diamond cubic silicon, defect pair of Pt at a substitutional site and interstitial O, charge +1, spin 1/2, about Cs symmetry, nucleus: Si with 3 Si at 2.36 to 2.39 Å and 1 Pt at 2.37 Å, 2.37 Å from the atom with the most spin, mean of 2 alike / PBEsol on HSE06 geometries (remark: probably depends on the cell's size; the isotropic part lacks core polarization) / isotropic ²⁹Si hyperfine parameter A_iso: -9.84 MHz / axial component b of the ²⁹Si hyperfine tensor (A∥ = a + 2b): -6.17 MHz